r2SCAN+rVV10 predicts that the reaction Zr-O + H2S → Zr-SH + H-O of one molecule with one Zr-O bond in amorphous phase of ZrO2 (one Zr–O bond (2.23 Å, chosen for a low saddle-point energy), Zr under attack 6-fold coordinated by O, leaving O 4-fold by Zr at 96°, 100° and 121° to the bond) (remark: a learned potential made the glass; other bonds change too; the attacked bond doesn't fully break) has a ΔE_ZPE at the TS (vs. free gas + empty glass) of 0.04 eV and a ΔE_ZPE for the reaction (starting from the free gas and the empty glass) of 0.15 eV.

r2SCAN+rVV10 gives the reaction Al-O + NH3 → Al-NH2 + H-O of one molecule with one Al-O bond in amorphous phase of Al2SiO5 (for a single typical 1.8 Å bond, target Al 4-fold coordinated by O, leaving O attached to 1 Si and 2 Al at 92° and 138° to the bond) (remark: a learned potential made the glass; other bonds change too; rough, as the saddle's unstable mode wasn't resolved) a ΔE_ZPE at the TS (vs. free gas + empty glass) of 0.08 eV.

r2SCAN+rVV10 gives the reaction Si-C + HBr → Si-Br + H-C of one molecule with one Si-C bond in a-SiC:H with 42 at.% H (modeled as Si40C44H60) (attack at Si in 4-fold C coordination, breaking a typical 1.88 Å bond to C, which has 2 H and 2 Si nearest neighbors and bond angles of 107°, 108° and 111° with that bond) (remark: the glass is a bond-switching model; a higher saddle may lie on the way) a ΔE_ZPE at the TS (vs. free gas + empty glass) of 0.13 eV.